Ba2Ru3O10 (#2), neutral missing oxygen atom (site 2 of 4), 30-site supercell | PBEsol | density of states N(E) averaged over approximately EF ± 0.4 eV: 0.561 states/eV per atom
A15 Nb3Al (Pm-3n) | r²SCAN+rVV10 | density of states N(E) averaged over approximately EF ± 0.4 eV: 1.181 states/eV per atom
La2Pt3InSi4 (#115), neutral missing platinum atom (5-fold site), 30-site supercell | PBEsol | density of states N(E) averaged over approximately EF ± 0.4 eV: 0.361 states/eV per atom
Ba2CuAuAs2 (#12) | r2SCAN | density of states N(E) averaged over approximately EF ± 0.4 eV: 0.127 states/eV per atom | formation energy referenced to the P63/mmc phases of BaCuAs and BaAuAs: 2.566 meV atom⁻¹
Hf2Pt9Ga (#123), neutral missing hafnium atom, 24-site supercell | optB88-vdW | density of states N(E) averaged over approximately EF ± 0.4 eV: 0.643 states/eV per atom
VMoIr6 (P-6m2), neutral O interstitial, 24-atom cell | LDA | density of states N(E) averaged over approximately EF ± 0.4 eV: 0.547 states/eV per atom
AlPt13Pd2 (#123), long dopant–dopant distance | PBEsol | density of states N(E) averaged over approximately EF ± 0.4 eV: 1.252 states/eV per atom | defect pairing energy (negative when pairing is favourable): 0.074 eV
Nb12MoAl3 (#47), aluminum-site gallium (site 1 of 2), substituted fraction x = 1/6 | r²SCAN+SOC | density of states N(E) averaged over approximately EF ± 0.4 eV: 0.947 states/eV per atom
LaYGa2Al2 (#164), neutral missing aluminum atom, 24-site supercell | r²SCAN+D3(BJ) | density of states N(E) averaged over approximately EF ± 0.4 eV: 0.569 states/eV per atom
VW5N6 (#187), neutral missing nitrogen atom (site 1 of 3), 48-site supercell | HSE06 | density of states N(E) averaged over approximately EF ± 0.4 eV: 0.371 states/eV per atom
PdNiGe (#129), nickel-site arsenic, substituted fraction x = 1/8 | PBEsol | density of states N(E) averaged over approximately EF ± 0.4 eV: 0.450 states/eV per atom
Pd6AgSb (P4/mmm), neutral Ag vacancy, 32-atom cell | r²SCAN+rVV10 | density of states N(E) averaged over approximately EF ± 0.4 eV: 0.788 states/eV per atom
ZrVPt6 (P4/mmm), neutral Pt-on-Zr antisite, 32-atom cell | r2SCAN | density of states N(E) averaged over approximately EF ± 0.4 eV: 0.751 states/eV per atom | spin polarization near the Fermi level: 26.95 % | total magnetization of the cell: 4.862 μB | highest spin magnetic moment among all atomic sites: 1.773 μB
Ta3Mo5 (#229) | PBEsol | density of states N(E) averaged over approximately EF ± 0.4 eV: 0.563 states/eV per atom
HfRh4Ga3 (#123) | r2SCAN | density of states N(E) averaged over approximately EF ± 0.4 eV: 0.345 states/eV per atom
MgCo (Fd-3m), neutral Co vacancy (site 1 of 2), 24-atom cell | r2SCAN | density of states N(E) averaged over approximately EF ± 0.4 eV: 0.612 states/eV per atom | spin polarization near the Fermi level: -44.82 % | total magnetization of the cell: 18.15 μB | highest spin magnetic moment among all atomic sites: 1.944 μB
Sr2MgIr4Sb3 (C222), Pt substituting for Ir (site 1 of 3), 1 in 12 | HSE06 | density of states N(E) averaged over approximately EF ± 0.4 eV: 0.413 states/eV per atom
SrPd2GaSi (#129) | r²SCAN+rVV10+SOC | density of states N(E) averaged over approximately EF ± 0.4 eV: 0.524 states/eV per atom
MgYCu (P-62m), Lu substituting for Y, 16.7% Lu | LDA | density of states N(E) averaged over approximately EF ± 0.4 eV: 0.838 states/eV per atom
Co7Pd2Ni5 (P3m1), Al substituting for Co (site 6 of 7), 4.76% Al | OFR2 | density of states N(E) averaged over approximately EF ± 0.4 eV: 1.180 states/eV per atom | spin polarization near the Fermi level: -65.15 % | total magnetization of the cell: 43.44 μB | highest spin magnetic moment among all atomic sites: 1.722 μB
epsilon-FeSi-type NiSi, silicon-site rhodium, substituted fraction x = 1/16 | SCAN+rVV10 | density of states N(E) averaged over approximately EF ± 0.4 eV: 0.323 states/eV per atom
Ta3RuSe8 (#8), selenium-site arsenic (site 2 of 4), substituted fraction x = 1/16 | r2SCAN | density of states N(E) averaged over approximately EF ± 0.4 eV: 0.409 states/eV per atom
Ta6Ga5 (#194) | TM | density of states N(E) averaged over approximately EF ± 0.4 eV: 0.429 states/eV per atom
MgSnIn4Se8 (R3m) | optPBE-vdW | density of states N(E) averaged over approximately EF ± 0.4 eV: 0.220 states/eV per atom
D03 Fe3Ga | r2SCAN | density of states N(E) averaged over approximately EF ± 0.4 eV: 0.747 states/eV per atom | spin polarization near the Fermi level: -55.61 % | highest spin magnetic moment among all atomic sites: 2.719 μB; vs lab value: ordered moment 1.5 μB (for Fe, 298 K, site A)
Pt3Au (Pmmm) | r2SCAN | density of states N(E) averaged over approximately EF ± 0.4 eV: 1.176 states/eV per atom
Ba2AgGa3 (Fmmm), K substituting for Ba (next to 2 Ag and 10 Ga), 1 in 8 | HSE06 | density of states N(E) averaged over approximately EF ± 0.4 eV: 0.542 states/eV per atom
Ba3Cu2Fe2O5Se2 (#69) | PBEsol (remark: not the ground state; doubtful: it relaxed to a cell whose proportions differ from the given one's by over 8%) | density of states N(E) averaged over approximately EF ± 0.4 eV: 0.391 states/eV per atom | spin polarization near the Fermi level: -22.09 % | highest spin magnetic moment among all atomic sites: 3.128 μB
W2IrCo (#123) | optB88-vdW | density of states N(E) averaged over approximately EF ± 0.4 eV: 0.607 states/eV per atom
Zr4CuN2 (#11) | HSE06 | density of states N(E) averaged over approximately EF ± 0.4 eV: 0.341 states/eV per atom
TiSn2 (#70), neutral missing tin atom (4-fold site), 36-site supercell | HSE06 | density of states N(E) averaged over approximately EF ± 0.4 eV: 0.479 states/eV per atom
Sc6Te5BrS6 (#44), pair in the middle configuration | PBEsol | density of states N(E) averaged over approximately EF ± 0.4 eV: 0.370 states/eV per atom